Calculated properties

tetragonal Zr3Sn2 (P4/mbm, no. 127) / r2SCAN / zirconium 4d occupation number per atom 3.1 / Zr 4d-band center vs. EF (occupied states) -1.49 eV / tin 5s occupation number per atom 1.3 / Sn 5s-band center vs. EF (occupied states) -7.96 eV / tin 5p occupation number per atom 2.9 / Sn 5p-band center vs. EF (occupied states) -2.77 eV
spinel CuIn5S8 / r2SCAN / copper 3d occupation number per atom 9.8 / centroid of the occupied Cu 3d PDOS (E_VBM = 0) -1.07 eV / indium 5s occupation number per atom 0.9 / centroid of the occupied In 5s PDOS (E_VBM = 0) -6.55 eV / indium 5p occupation number per atom 1.5 / sulfur 3p occupation number per atom 4.7